Within HSE, Cu6SbVTe8 (No. 115) is found to have a theoretical band gap of 0.00 eV.
Within HSE, PrMo2Si2C (No. 123) (remark: 4f levels left out) is found to have a theoretical band gap of 0.00 eV.
Within HSE06+D3(BJ), Mo3S2Te4 (P3m1) (at 4.5 GPa) is found to have a theoretical band gap of 0.00 eV.
Within r2SCAN+rVV10, C16H11IO (No. 1) is found to have a theoretical band gap of 2.21 eV.